First-principles data

## m-HfO2, Nb dopant on a Hf site paired with a F dopant on an O site (Nb_Hf–F_O), charge -1, spin 1/2, on the O site with 3 Hf at a mean 2.08 Å, about C1 symmetry, nucleus: Hf with 7 O at 2.01 to 2.29 Å, 4.01 Å from the atom with the most spin
HSE06 results
remark: this charge is never the stable one
net unpaired spin inside the atomic Voronoi polyhedron: 0.004 electrons
d contribution to the site's PAW-sphere spin magnetisation: 0.004 electrons